Compound	Symmetry	System	Method	Remark	Formation energy with Fermi level at valence band top (charge +1) [eV]	Formation energy with Fermi level in mid gap [eV]
Ga3AlP4 (gallium aluminum phosphide)	P-43m	Ge_Al center, atomically ordered alloy, growth limit most favourable to defect formation, germanium and aluminum chemical potentials of 0 and -1.45 eV, respectively, measured from the elements	r²SCAN with HSE06 band edges	not checked against measurements	-0.98	0.17